orthorhombic Ca2Si (Pnma), -3% uniaxial strain parallel to [010] by WC -> reciprocal of the direction-averaged inverse hole effective mass 0.443 m_e, strain-induced change in total energy 4.297 meV atom⁻¹, uniaxial stress (tension positive) -1.711 GPa
silver lead oxide (Ag2PbO2) (C2/c), (001) biaxial strain, ε = -1.5% by r²SCAN (remark: doubtful) -> reciprocal of the direction-averaged inverse hole effective mass 1.036 m_e
CaCN2 (R-3m), +2.4% uniaxial strain parallel to [11-20] by GGA-PBE -> reciprocal of the direction-averaged inverse hole effective mass 0.881 m_e, strain-induced change in total energy 1.825 meV atom⁻¹, uniaxial stress (tension positive) 1.748 GPa
ordered W0.25Mo0.75S2 (Pmm2), (001) biaxial strain, ε = +0.8% by GFN1-xTB (tight binding) (remark: doubtful: it relaxed to a cell whose proportions differ from the given one's by over 8%) -> reciprocal of the direction-averaged inverse hole effective mass 0.999 m_e, strain-induced change in total energy 0.864 meV atom⁻¹, mean in-plane stress (negative in compression) 0.960 GPa